Computed values

Formula  Space group  Method  Remark  Highest optical phonon frequency at Γ [cm-1]
GaIrO6Sr  P312  PET-OMat-S (machine-learned potential)  without LO-TO splitting  693
AgAlCuSc  F-43m  PBEsol  without LO-TO splitting  260